Computed values

alpha-quartz silicon dioxide, Mg_Si–Hᵢ complex, net magnetization 0 μB (q = +1), 1 μB (q = 0), metastable geometry for q = +1 / HSE06 (remark: it has rearranged away from the named sites) / E(0/+) - E_VBM: 1.43 eV / E_CBM - E(0/+): 6.39 eV
substitutional defect Cr_Mo in an unsupported 2H-MoTe₂ sheet one monolayer thick / r²SCAN+rVV10 (remark: such values missed their lab check) / E(2-/-) - E_VBM: 1.64 eV / E_CBM - E(2-/-): -0.46 eV / CTL (-1/-2) w.r.t. vacuum: -3.44 eV
trigonal Te (space group P3121), F on Te's site / DD-RSH-CAM (remark: an unsure finite-size correction; spin-orbit coupling matters here, and is left out; a charge may not be stable; this method missed its lab check) / E(0/+) - E_VBM: 0.12 eV / E_CBM - E(0/+): 0.33 eV / E(-/0) - E_VBM: 0.12 eV / E_CBM - E(-/0): 0.32 eV
alpha-tellurium dioxide (space group P4₁2₁2), point defect Zn_Te / r²SCAN with HSE06 band edges (remark: the host's gap may be too narrow; the carriers probably lie mostly on the host's atoms) / E(2-/0) - E_VBM: 1.15 eV / E_CBM - E(2-/0): 3.01 eV